First-principles data

[MACE-MPA-0+D3(BJ) (machine-learned potential)] monoclinic CdMgZn₄O₆ (Cm): formation energy = -1.70 eV per atom
[rVV10] monoclinic NbSn₂S₆ (C2/m), 2D slab, 1L: formation energy = -0.58 eV per atom
[PET-OMat-S (machine-learned potential)] Sr4Bi2S (I4/mmm): formation energy = -1.18 eV per atom
[vdW-DF3-opt1] MgSc2Pd3 (P-3m1) (remark: doubtful: it includes the strain energy of another functional's geometry): formation energy = -0.89 eV per atom
[PET-OMat-S (machine-learned potential)] monoclinic SrMgZnCuSi₂ (C2/m): formation energy = -0.27 eV per atom
[hybrid DFT (HSE06)] monoclinic Ti₃Mo₅ (C2/m) (remark: doubtful: it includes the strain energy of another functional's geometry): formation energy = -0.07 eV per atom
[DFT (r2SCAN)] cubic HfPdAgIn (F4̄3m): formation energy = -0.41 eV per atom
[DFT-PBEsol] monoclinic Zr₃TiCo₄Ge₄ (Cm): formation energy = -0.68 eV per atom
[rSCAN] cubic HfTi₃Ni₄Si₄ (P4̄3m) (remark: doubtful: it includes the strain energy of another functional's geometry): formation energy = -0.81 eV per atom
[DFT (LDA)] orthorhombic Mg₂CdS₂Se (Cmc2₁) (remark: doubtful: it includes the strain energy of another functional's geometry): formation energy = -1.11 eV per atom
[DFT (r2SCAN)] monoclinic molybdic anhydride (Cc) (remark: doubtful): formation energy = -2.08 eV per atom; vs experimental value: MoO3 (molybdite, Pnma): formation enthalpy -745.2 kJ/mol (298 K)
[DFT-PBEsol] Ti6In2N (Fm-3m): formation energy = -0.61 eV per atom
[DFT-PBEsol] orthorhombic Hf₈AlGaGe₂B₄ (Imm2): formation energy = -0.52 eV per atom
[DFT-PBEsol] Fe2Co5PtNi4 (P-1): formation energy = -0.02 eV per atom
[DFT (r2SCAN)] tetragonal Y₄HfN₅ (I4/m): formation energy = -1.98 eV per atom
[DFT-PBEsol] orthorhombic HfZr₃Ti₄Ge₄ (Amm2): formation energy = -0.79 eV per atom
[r²SCAN+rVV10] monoclinic BaPdO₃ (C2/m): formation energy = -1.71 eV per atom
[r²SCAN+rVV10] tetragonal Ti₃PtO (I4/mcm): formation energy = -1.67 eV per atom
[OFR2] orthorhombic Mn₃VCr₃Ru (Pmmm) (remark: doubtful): formation energy = -0.02 eV per atom
[vdW-DF-cx] triclinic Ag₃Zn₄Al₄ (P1̄) (remark: doubtful: it includes the strain energy of another functional's geometry): formation energy = -0.01 eV per atom
[DFT (r2SCAN)] orthorhombic nickel(II) molybdate (Cmcm): formation energy = -1.83 eV per atom; vs experimental value: NiMoO4 (C2/m): formation enthalpy -1.816 eV/atom (298 K)
[DFT (LDA)] monoclinic Ge₃SSeTe (Cm) (remark: doubtful: it includes the strain energy of another functional's geometry): formation energy = -0.22 eV per atom
[r²SCAN+D3(BJ)-ATM] monoclinic ZnSeF (C2) (remark: doubtful: it includes the strain energy of another functional's geometry): formation energy = -1.43 eV per atom
[optB86b-vdW] orthorhombic CaPbGeO₄ (Fdd2): formation energy = -2.16 eV per atom
[DFT-PBEsol] monoclinic CaFeO₂Br (C2/m): formation energy = -1.92 eV per atom
[DFT (r2SCAN)] orthorhombic Sc₆Au₅Ga (Cmmm): formation energy = -0.85 eV per atom
[DFT-PBEsol] Cs4CaF5 (I4/m): formation energy = -2.77 eV per atom
[OFR2] cubic LaYNiCu (F4̄3m) (remark: doubtful: it includes the strain energy of another functional's geometry): formation energy = -0.20 eV per atom
[DFT-PBEsol] tetragonal Ga₄Al₃P₇ (I4̄m2): formation energy = -0.48 eV per atom
[SevenNet-0 (machine-learned potential)] orthorhombic RbBeF₃ (P2₁2₁2₁): formation energy = -3.13 eV per atom
[PET-OMat-S (machine-learned potential)] tetragonal SrCuGaN (P4/nmm): formation energy = -0.44 eV per atom
[DFT-PBEsol] Sr2ScBiO6 (P21/c): formation energy = -2.53 eV per atom